First-principles data

* hydrolysis of the Si–N bond in the silicon nitride cluster model Si(NH2)2(OH)-NHSiH3 by water in aqueous solution, 1 further explicit water, in pure water, associative path: LC-ωPBE-D3(BJ)/SMD//B3LYP-D4 (remark: this method missed its lab check; in ωB97M-V/SMD it lies below a neighboring minimum, so is no barrier from that side) TS2 free energy referenced to the free reactants (H-transfer step, T = 25 °C) 39.6 kJ/mol, Gibbs free energy change at 25 °C from the isolated reactants to the third transition state (transfer of hydrogen) 38.4 kJ/mol